Calculated properties

r2SCAN gives Ti8C3N4 in C2/m a λ × mean-squared phonon energy from r2SCAN (SOC correction included, if any) of 722 meV² and a logarithmic average phonon frequency ω_log in r2SCAN, including any spin-orbit correction of 40.9 meV.
r2SCAN gives Ti₂Al₃ in P4/m a λ × mean-squared phonon energy from r2SCAN (SOC correction included, if any) of 246 meV² and a logarithmic average phonon frequency ω_log in r2SCAN, including any spin-orbit correction of 26.8 meV.
r2SCAN predicts that Sc₂Mg₃Ni₂ in Cmmm has a λ × mean-squared phonon energy from r2SCAN (SOC correction included, if any) of 122 meV², a logarithmic average phonon frequency ω_log in r2SCAN, including any spin-orbit correction of 16.0 meV and a thermodynamic critical field Hc at 0 K of 0 mT.
r2SCAN predicts that Dy2MgSi2 in P4/mbm has a λ × mean-squared phonon energy from r2SCAN (SOC correction included, if any) of 136 meV² and an Allen–Dynes logarithmic average frequency of 19.7 meV.
r2SCAN gives YPd₅As in P4/mmm a λ × mean-squared phonon energy from r2SCAN (SOC correction included, if any) of 56 meV² and a logarithmic average phonon frequency ω_log in r2SCAN, including any spin-orbit correction of 13.1 meV.
r2SCAN gives La₂Zn₃Al₆ in P6̄2m a λ × mean-squared phonon energy from r2SCAN (SOC correction included, if any) of 138 meV² and a logarithmic average phonon frequency ω_log in r2SCAN, including any spin-orbit correction of 18.8 meV.
r2SCAN gives Zr2Nb2C3 in C2/m a λ × mean-squared phonon energy from r2SCAN (SOC correction included, if any) of 633 meV² and a logarithmic average phonon frequency ω_log in r2SCAN, including any spin-orbit correction of 33.3 meV.
r2SCAN gives BaSr₂Ag₄ in Immm a λ × mean-squared phonon energy from r2SCAN (SOC correction included, if any) of 19 meV² and a logarithmic average phonon frequency ω_log in r2SCAN, including any spin-orbit correction of 7.9 meV.
r2SCAN gives CoAl₅ in I4/mcm a λ × mean-squared phonon energy from r2SCAN (SOC correction included, if any) of 234 meV² and a logarithmic average phonon frequency ω_log in r2SCAN, including any spin-orbit correction of 23.5 meV.
r2SCAN predicts that α-titanium aluminum carbide 312 has a λ × mean-squared phonon energy from r2SCAN (SOC correction included, if any) of 410 meV² and an Allen–Dynes logarithmic average frequency of 37.2 meV.
r2SCAN predicts that Ti2CuSi2 in C2/m has a λ × mean-squared phonon energy from r2SCAN (SOC correction included, if any) of 238 meV² and a logarithmic average phonon frequency ω_log in r2SCAN, including any spin-orbit correction of 23.9 meV.
Eliashberg theory (on r²SCAN's linear response, with PBEsol's spin-orbit correction) predicts that Sn₄Sb₂P in R3̄m has a λ × mean-squared phonon energy from r2SCAN (SOC correction included, if any) of 111 meV² and a logarithmic average phonon frequency ω_log in r2SCAN, including any spin-orbit correction of 10.6 meV.
Eliashberg theory (on r²SCAN's linear response, with PBEsol's spin-orbit correction) gives KAuSn in C2/m a λ × mean-squared phonon energy from r2SCAN (SOC correction included, if any) of 43 meV² and a logarithmic average phonon frequency ω_log in r2SCAN, including any spin-orbit correction of 7.1 meV.
Eliashberg theory (on r²SCAN's linear response, with PBEsol's spin-orbit correction) gives Sn₄Sb₃ in R3̄m a λ × mean-squared phonon energy from r2SCAN (SOC correction included, if any) of 56 meV² and a logarithmic average phonon frequency ω_log in r2SCAN, including any spin-orbit correction of 9.3 meV.
r2SCAN predicts that Sc₄N₃ in R3̄m has a λ × mean-squared phonon energy from r2SCAN (SOC correction included, if any) of 399 meV² and a logarithmic average phonon frequency ω_log in r2SCAN, including any spin-orbit correction of 41.0 meV.
Eliashberg theory (on r²SCAN's linear response, with PBEsol's spin-orbit correction) predicts that tetratin triphosphide in R3̄m has a λ × mean-squared phonon energy from r2SCAN (SOC correction included, if any) of 190 meV² and a logarithmic average phonon frequency ω_log in r2SCAN, including any spin-orbit correction of 15.6 meV.
r2SCAN predicts that Sc3Zn3N in Fd-3m has a λ × mean-squared phonon energy from r2SCAN (SOC correction included, if any) of 206 meV² and an Allen–Dynes logarithmic average frequency of 23.3 meV.
Eliashberg theory (on r²SCAN's linear response, with PBEsol's spin-orbit correction) predicts that Mg₅Tl₂ in Ibam has a λ × mean-squared phonon energy from r2SCAN (SOC correction included, if any) of 106 meV² and a logarithmic average phonon frequency ω_log in r2SCAN, including any spin-orbit correction of 9.8 meV.
Eliashberg theory (on r²SCAN's linear response, with PBEsol's spin-orbit correction) gives TaSe in R-3m a λ × mean-squared phonon energy from r2SCAN (SOC correction included, if any) of 84 meV² and an Allen–Dynes logarithmic average frequency of 9.6 meV.
r2SCAN predicts that bcc calcium has a λ × mean-squared phonon energy from r2SCAN (SOC correction included, if any) of 29 meV² and a logarithmic average phonon frequency ω_log in r2SCAN, including any spin-orbit correction of 7.5 meV.
Eliashberg theory (on r²SCAN's linear response, with PBEsol's spin-orbit correction) gives PbLaO in P4/nmm a λ × mean-squared phonon energy from r2SCAN (SOC correction included, if any) of 64 meV² and a logarithmic average phonon frequency ω_log in r2SCAN, including any spin-orbit correction of 5.2 meV.
Eliashberg theory (on r²SCAN's linear response, with PBEsol's spin-orbit correction) predicts that Sc₄HgS₂ in Cmcm has a λ × mean-squared phonon energy from r2SCAN (SOC correction included, if any) of 189 meV² and a logarithmic average phonon frequency ω_log in r2SCAN, including any spin-orbit correction of 15.6 meV.
r2SCAN predicts that Li₅Ba₃Cu₂ in P4/mbm has a λ × mean-squared phonon energy from r2SCAN (SOC correction included, if any) of 73 meV² and an Allen–Dynes logarithmic average frequency of 9.3 meV.
Eliashberg theory (on r²SCAN's linear response, with PBEsol's spin-orbit correction) gives Zr4AsTe5 in C2/m a λ × mean-squared phonon energy from r2SCAN (SOC correction included, if any) of 83 meV² and a logarithmic average phonon frequency ω_log in r2SCAN, including any spin-orbit correction of 9.8 meV.